Calculated properties

| compound | symmetry | system | functional | ionization potential [eV] |
|---|---|---|---|---|
| Al4As2BiSb(11-20) surface | R3m, #160 | 10.7 Å slab | rev-vdW-DF2 | 4.87 |
| Br3Cl3CsKPt(11-20) surface | R3m, #160 | 15.0 Å slab | r²SCAN+D3(BJ)-ATM | 6.97 |
| orthorhombic InS(001) surface | - | 7.9 Å slab | PBEsol | 5.56 |
| BaAg2SnS4 | I222 | (010) surface, 3.6 Å film | PBEsol | 5.87 |